Calculated properties

| formula | symmetry | theory | atomic volume [Å³ per atom] |
|---|---|---|---|
| ordered Ga0.5Al0.5P | P3m1, #156 | GFN1-xTB (tight binding) | 21.9 |